## amorphous SiO2 with 4.1 OH per nm², reaction O-H* + SiH3(NSi2H6) → O-SiH2(NSi2H6)* + H2, 1.45 nm² cell
optB88-vdW//r2SCAN+rVV10 results
remark: r2SCAN+rVV10 missed its lab check on barriers; one patch of a glass that a learned potential made; the slab has a lower form
activation energy from the adsorbed state: 1.67 eV
ΔE_TS (vs. separated reactants): 0.72 eV

## Si(100)-(2×1), with one H on each dimer atom, etch step (*Si)2(*SiH)SiH + H2O(g) + H2O(g) → (*Si)2SiH(OH) + *SiH2 + H2O(g) (H2O breaking the Si-Si dimer bond, with a second H2O as the proton's relay), 1.18 nm² cell
ωB97M-V//r2SCAN+rVV10 results
remark: r2SCAN+rVV10 missed its lab check on barriers
activation barrier relative to the adsorbed state: 1.29 eV
apparent activation barrier relative to the separated reactants: 0.73 eV
energy barrier of the back reaction from the adsorbed products: 1.90 eV